According to DFT (r2SCAN), a Sn_Si-B_Si pair in silicon-I (charge -1, C3v symmetry) has an average B–Si bond length (3 bonds of the defect B, 64-site supercell, single k-point) of 2.060 Å and a total magnetic moment (spin contribution) of 0 Bohr magnetons.